Simulation summary

Formula & Symmetry & Case & Method & Result \\
\hline
Al2AsP & P-4m2 & - & PET-MAD-S 1.6+D3(BJ) (machine-learned potential) & volume 21 Å³ per atom \\
zirconium dioxide & - & thin film exposing the (100) face, ca. 8 Å thick, outermost oxygen exchanged for selenium & DFT-PBEsol & electron affinity 4.6 eV \\
Fe1 Ni4 & C2/m & (100) face, 7.2 Å thick film & DFT-PBE & density of states within about 0.2 eV of the Fermi level 1.442 states/eV per atom; spin polarisation near the Fermi level -77.13 %; largest spin moment on one atom 2.807 μB \\
S1 Se1 Sn1 & C2/m & two-dimensional crystal, thickness 1 layer & PET-MAD-S 1.6+D3(BJ) (machine-learned potential) & cleavage energy 0.3 J/m² \\
Nb1 O4 Ti1 & - & thin film exposing the (100) face, ~10 Å thick ({110} of the parent tetragonal lattice), outermost O replaced by Se & DFT-PBE & work function 5.1 eV \\
Ag1 Al3 Cu1 & P3m1 & (11-20) face, 6.3 Å thick film & DFT-PBEsol & surface energy 1.0 J/m² \\
Hf1 Re2 & P63/mmc & neutral Re(Hf), supercell of 36 atoms & DFT-r2SCAN & mean outward shift of the defect site's first shell of neighbours -0.022 Å; largest shift of a host atom 0.090 Å \\
Al3 As1 P2 & I-4m2 & (100) face, 3.9 Å thick film & DFT-PBEsol & ionization potential 5.8 eV \\